Ru(0001)-(2×2) with 0.25 ML of O in hcp sites, surface Ru atom (bonded to O and 9 Ru, and to Br of the adsorbate; 1.2 Å below the adsorbate-free surface's top heavy atom; one of 3 alike) beside intact adsorbed HfBr4, adsorbed at an areal density of 0.99/nm² by RPBE ΔSCF on r2SCAN+rVV10 geometries (remark: its lab check passed, but had no case like this; partly dissociated, with a bond stretched by over 18%; a bond of the surface opens) => Ru 3d5/2 core-electron binding energy (CEBE) from E_F on a scale anchored to one measured line 280.07 eV, Ru 3d5/2 binding energy shift relative to the substrate peak 0.07 eV